First-principles data

LAK on r2SCAN geometries run on amorphous InGaZnO4 of low density (5.53 g/cm³), H atom (neighbours Ga at 1.53 Å (which has 3 O); nearest O at 2.35 and 2.49 Å) at interstitial H (charge -1; as H on metal; nearest metals Ga at 1.5 Å, Ga at 2.5 Å, Zn at 2.8 Å, Ga at 3.3 Å and Ga at 3.4 Å) (remark: such values missed their lab check, which had only other elements; a learned potential made the glass; usually not the lowest form at this charge; includes a lasting rearrangement of the glass) finished: quadrupolar coupling C_Q(²H) = 0.087 MHz, quadrupolar asymmetry parameter ηQ = 0.11